WTi$_{2}$O$_{6}$, (10$\bar{1}$0)-cut slab, thickness: approx. 13 Å, indexing: ordered cell, substitution: V for outermost Ti | LDA+U | density of states within about 0.2 eV of the Fermi energy: 0.513 states/eV per atom | spin polarization ratio near the Fermi energy: 1.74 % | largest atomic spin magnetic moment: 2.047 Bohr magnetons
Mg2AuIn (P4/mmm), Ge substituting for In, 1 in 8 | r2SCAN (remark: doubtful: the k-mesh, or the interpolation on it, may be too coarse) | a-axis lattice constant: 3.348 Å | c-axis length: 7.044 Å
Mo₂SSeTe₂, substitutional Cl on the Se site (ClSe) in a sheet, 1 in 6 | MACE-MPA-0 (machine-learned potential) | substitution energy: 0.14 eV
Ta$_{2}$Mo$_{3}$ (I4/mmm, tetragonal), vanadium atom occupying a molybdenum lattice site (14-fold site), 1 of 15 replaced | TASK | density of states within about 0.4 eV of the Fermi energy: 0.586 states/eV per atom